Relaxed structures from a DFT study of a free-standing 1.67 nm thick (100) film of PtAl2 (Fm-3m); 11 atomic layers, both faces Al-terminated

They can include metastable forms, forms that only their symmetry keeps from distorting, and reference structures, such as a clean host or a free molecule. Many lattices were held, and may come from another functional.

A film (12 Al and 5 Pt atoms), relaxed in PBEsol:
17
Lattice="4.172 0 0 0 4.172 0 0 0 29.8" pbc="T T F"
Al 2.086 0 7.589
Al 0 2.086 7.589
Pt 0 0 8.912
Al 2.086 0 10.472
Al 0 2.086 10.472
Pt 2.086 2.086 11.95
Al 2.086 0 13.411
Al 0 2.086 13.411
Pt 0 0 14.9
Al 2.086 0 16.389
Al 0 2.086 16.389
Pt 2.086 2.086 17.85
Al 2.086 0 19.328
Al 0 2.086 19.328
Pt 0 0 20.888
Al 2.086 0 22.211
Al 0 2.086 22.211

A film (12 Al and 5 Pt atoms), relaxed in r2SCAN:
17
Lattice="4.172 0 0 0 4.172 0 0 0 29.8" pbc="T T F"
Al 2.086 0 7.629
Al 0 2.086 7.629
Pt 0 0 8.935
Al 2.086 0 10.494
Al 0 2.086 10.494
Pt 2.086 2.086 11.966
Al 2.086 0 13.419
Al 0 2.086 13.419
Pt 0 0 14.9
Al 2.086 0 16.381
Al 0 2.086 16.381
Pt 2.086 2.086 17.834
Al 2.086 0 19.306
Al 0 2.086 19.306
Pt 0 0 20.865
Al 2.086 0 22.171
Al 0 2.086 22.171
